First-principles data

1. Si-N cleavage reaction in the SiN_x wet etch by aqueous H3PO4 (model cluster Si(NHSiH3)F2-NHSiH3), 3 further explicit waters, etchant at 1 mol/L, associative path: LC-ωPBE-D3(BJ)/SMD//B3LYP-D4 (remark: this method missed its lab check; the change with temperature is unreliable; ωB97M-V's Si-N barriers are far below those from measured etch rates) log10 of the Eyring rate per bond in s⁻¹ (80 °C, 1 mol/L of etchant) 5.9, log10 of the Eyring rate per bond in s⁻¹ (160 °C, 1 mol/L of etchant) 5.3
2. W (Im-3m), Sc on W's site: PBEsol (remark: this method missed its lab check) isotropic principal value of the elastic dipole (positive if it expands the crystal) 4.1 eV
3. non-crystalline SiO2 carrying 4.1 OH per nm² of surface, Cl atom (bonded to Hf; accepting an H bond from O; one of 4 alike) of intact adsorbed HfCl4, coverage 0.69 per nm²: r2SCAN ΔSCF on r2SCAN+rVV10 geometries (remark: not checked against measurements; one small patch, and a learned potential made the glass; the surface is metastable, as it has a lower form) core-level Cl 2p3/2 binding-energy shift (relative to Cl bonded to Hf in gaseous HfCl4) -1.96 eV, initial-state part of the Cl 2p3/2 shift (relative to Cl bonded to Hf in gaseous HfCl4) -1.16 eV, final-state (screening) part of the Cl 2p3/2 shift (relative to Cl bonded to Hf in gaseous HfCl4) -0.80 eV
4. the aqueous cleavage of the Ge-H bond of GeH(GeH3)2-H (a cluster model of germanium) by water (helped by H3PO4), 3 further explicit waters, etchant at 1 mol/L, direct path with no adduct: ωB97M-V/SMD//B3LYP-D4 (remark: this method missed its lab check) Gibbs energy of the transition state relative to the separated reactants (Ge-O forms, Ge-H breaks and 3 H transfers, 25 °C) 157.6 kJ/mol, Gibbs energy of the product complex relative to the separated reactants (25 °C) 23.5 kJ/mol
5. O interstitial in amorphous In-Zn-O (In:Zn = 2:1), at a site where it rests at charge 0 as a peroxide ion, with O bonded to In at 2.18 Å, In at 2.28 Å, In at 2.38 Å, In at 2.59 Å, and O bonded to In at 2.23 Å, In at 2.33 Å, In at 2.49 Å, Fermi level at the conduction band minimum, against ½O2: r2SCAN (remark: a learned potential made the glass; not checked against measurements, and a related check on crystals missed; a single hole may be bound too weakly; one site in one model; a lower form of another sort isn't counted) formation energy (charge -1) 0.48 eV
6. t-zirconium dioxide, vanadium-for-Zr substitution, with the pure elements as reservoirs: rev-vdW-DF2 with HSE06 band edges (remark: not checked against measurements) formation energy with Fermi level in mid gap 3.66 eV, most stable charge with Fermi level in mid gap 1 e
7. bare Mo(110) slab, reaction C3H9Si* + H2 → C3H10Si + H* at a full inhibitor layer of chlorotrimethylsilane (bound by SiMe3Cl → SiC3H9* + Cl*; 2.0 per nm²), 1.54 nm² cell, gas at 10 Pa: transition-state theory on r2SCAN+rVV10 (remark: this method missed its lab check on layers' densities and losses; a barrierless path may exist; the products lie above the transition state; the saddle covers only an earlier part of the step) Arrhenius activation energy of the reaction from the adsorbed state (250 °C) 0.17 eV, log10 of the prefactor of the reaction from the adsorbed state in s⁻¹ (250 °C) 11.3, log10 of the rate constant of the reaction from the adsorbed state in s⁻¹ (250 °C) 9.7, log10 of the reaction probability per collision (250 °C) -3.5
8. K–Lu pair (neutral atoms, isolated), lowest electronic state found, relative to the separate atoms: scalar-relativistic PBE0 (remark: not checked against measurements) interaction energy (1.3 Å apart) 44.37 eV, interaction energy (1.4 Å apart) 31.27 eV, interaction energy (1.5 Å apart) 22.22 eV, interaction energy (1.6 Å apart) 15.93 eV, interaction energy (1.8 Å apart) 8.356 eV, interaction energy (2 Å apart) 4.523 eV
9. cubic carbon (C) (Fd-3m, No. 227), substitutional Zr impurity (ZrC), with the pure elements as reservoirs: HSE06 (remark: not converged with the cell's size; a hybrid suits this metal reservoir poorly; not checked against measurements) formation energy with Fermi level in mid gap 13.41 eV, most stable charge with Fermi level in mid gap 0.00 e, formation energy with Fermi level at valence band top (charge +1) 12.94 eV, formation energy with Fermi level at valence band top (charge 0) 13.41 eV, formation energy with Fermi level at valence band top (charge -1) 18.20 eV
10. inward N diffusion step at the Al3Sc(111) surface terminated by Al and Sc, 1.1 N atoms/nm², from its most stable site up to 2.15 Å deep to that 2.15 to 4.3 Å deep: RPBE + harmonic transition-state theory on rescaled rev-vdW-DF2 geometries and vibrations (remark: not checked against measurements) log10 of the rate constant in s⁻¹ (200 °C) -0.4, log10 of the rate constant in s⁻¹ (300 °C) 1.9, log10 of the rate constant in s⁻¹ (400 °C) 3.6
11. O vacancy with added N near the amorphous Al2O3/amorphous In3GaZn2O8 interface, 0.4 Å into the amorphous Al2O3 from interface 2: HSE06 (remark: one site in one model; includes a wider rearrangement of the stack; this method missed its lab check) transition level above valence band of amorphous In3GaZn2O8 (+4/+2) 1.45 eV, transition level above valence band of amorphous In3GaZn2O8 (+2/-1) 1.85 eV
12. platinum cluster (n = 6) on a bare MgO(100) substrate, lowest form found, unreacted with the surface: HSE06+D3(BJ)//r2SCAN+rVV10 (remark: the same calculation in r2SCAN+rVV10 missed its lab check) binding energy per atom against isolated adatoms (positive if bound) 1.18 eV, binding energy per atom against free atoms (positive if bound) 3.77 eV, energy to split into adsorbed clusters of 4 and 2 atoms 2.30 eV